Formula	Symmetry	Functional	Largest atomic moment [μB]	Magnetisation [T]	Lead of parallel spins over the best other order [meV per magnetic atom]
Sr2Ca2Cu2Fe2O9	P4/mmm	r2SCAN+U	3.73	0.00	-329